DFT results

Calculations on rhombohedral As$_{3}$Te$_{4}$ (space group R$\bar{3}$m) with r2SCAN, from the Fermi surface yield an average plasma frequency (r2SCAN) of 6.72 eV.